First-principles data

| formula | case | method | remark | Wiberg bond index of the Al–As bond to the leaving group | IAO charge on the central Al atom [e] | charge of the departing As atom in the intrinsic atomic orbital basis [e] |
|---|---|---|---|---|---|---|
| fourth transition state in the aqueous oxidation of the Al-As bond of AlCl2(H2O)-AsH2 (a cluster model of AlAs) by H2O2 | 3 further explicit waters, etchant at 1 mol/L, multistep oxidation; at this point: As-O forms, Al-As breaks and O-O breaks | ωB97M-V/SMD//B3LYP-D4 | probably too high, as this functional overestimates saddles with a long O-O bond | 0.20 | 1.13 | 0.41 |